{"formula": "silver tetracyanoborate (AgBC4N4)", "sg": "P-43m", "case": "+2.25% uniaxial deformation along [111], cell otherwise fixed", "xc": "GLLB-SC", "calculated smallest direct gap [eV]": 7.566}
{"formula": "ScAgHfS4", "sg": "Imma", "case": "on the lattice of ScAgTiS4", "xc": "r2SCAN+rVV10", "calculated smallest direct gap [eV]": 0.575}